Zr4IrSi4(001) surface (space group C2/m)
functional: DFT-r2SCAN
surface energy γ: 1.82 J/m2

Mn9FeZnAl4B10(104) surface (space group Amm2)
functional: DFT-PBEsol
surface energy γ: 2.54 J/m2

Cs3SiSe3(110) surface (space group C2/m)
functional: DFT-r2SCAN
surface energy γ: 0.23 J/m2

MgV2B6(10-11) surface (space group P63/mmc)
functional: DFT-PBEsol
surface energy γ: 2.98 J/m2

AgAsSe(011) surface (space group Pnma)
functional: r²SCAN+rVV10
surface energy γ: 0.42 J/m2

Fe13Si2(11-2) surface (space group P-1)
functional: DFT-r2SCAN
surface energy γ: 2.35 J/m2

Ir2MoO6(210) surface (space group P42/mnm)
functional: DFT-r2SCAN
surface energy γ: 1.65 J/m2

Ga2O3 (space group Fddd), (013) surface
functional: DFT-r2SCAN
surface energy γ: 0.85 J/m2